Computed values

According to r²SCAN, Mg4Zr4Pd3Pt5 (space group Cm) has a formation energy from the elements of -0.91 eV atom⁻¹. At the r²SCAN level, tetragonal Ti<sub>3</sub>MoRh<sub>2</sub> (space group P4/mmm) shows a formation energy from the elements of -0.65 eV atom⁻¹.